DFT results

| Formula | Space group | Case | Method | Total energy per atom referenced to zero strain [meV/atom] | Average in-plane stress (σ_xx + σ_yy)/2 (tensile > 0) [GPa] |
|---|---|---|---|---|---|
| silicon carbide (SiC) | I212121 | under biaxial strain of +1% in the (001) plane | PET-OMAD-S (machine-learned potential) | 2.076 | 3.047 |